Simulation summary

BaTbMn2O6 (Cmmm, No. 65)
functional: r2SCAN+U
formation energy: -2.75 eV/atom

Pt7Ge (Fm-3m)
functional: r2SCAN
formation energy: -0.12 eV/atom

YFeGa2 (Cmmm, No. 65)
functional: r2SCAN
formation energy: -0.44 eV/atom

CaAgGa (Pnma, No. 62)
functional: r2SCAN
formation energy: -0.43 eV/atom

K2Pd3PtSe6 (R-3m)
functional: r2SCAN+rVV10
formation energy: -0.70 eV/atom

RhPd3Sb2 (C2/m, No. 12)
functional: r2SCAN
formation energy: -0.35 eV/atom

Nb4CoNi (P4/mcc, No. 124)
functional: r2SCAN
formation energy: -0.13 eV/atom

LaNi2Au3 (Imm2, No. 44)
functional: r2SCAN
formation energy: -0.42 eV/atom

Y3AuC2 (P63/mmc, No. 194)
functional: r2SCAN
formation energy: -0.55 eV/atom

BaPdAuIn (R3m, No. 160)
functional: r2SCAN
formation energy: -0.68 eV/atom

FeF2·2H2O (C2/m, No. 12)
functional: r2SCAN+U+rVV10
formation energy: -1.57 eV/atom

Tl2CeScTe4 (P2/m, No. 10)
functional: r2SCAN+rVV10
formation energy: -1.14 eV/atom